HSE06 predicts that the (010) surface of Hg3SSe2 (space group Cc) (12.8 Å film) has an ionization energy of 5.84 eV.
OFR2 predicts that Al on the Ge site in ordered Ge₀.₂Si₀.₈ (space group I4₁/amd, tetragonal) (sublattice concentration 1/10) (remark: doubtful: it includes the strain energy of another functional's geometry) has a substitutional energy of 0.89 eV.
r2SCAN gives S substituting for Se in MgCdZn2Se4 (space group I-42m) (1 in 16) a lattice parameter along the a axis of 5.808 Å, a lattice constant c of 11.77 Å, an average distance from the dopant site to its 4 nearest neighbors of 2.442 Å and a relative change in volume per atom of -0.886 %.
HSE06 predicts that a (001)-cut slab of Ni₈Ga₂Sb (~11 Å thick, indexed on the ordered crystal's axes) has an E_vac − E_F of 4.45 eV.